rev-vdW-DF2 predicts that NH3* → NH2* + H* on EtCp-precovered Ru(0001) (1.3 EtCp/nm²) (surface cell area 1.59 nm²) (remark: this method missed its lab check on clean surfaces' barriers; the clean surface's cell may differ in width) has a ΔEa,app (covered − clean), with gas-phase reference states of 0.23 eV.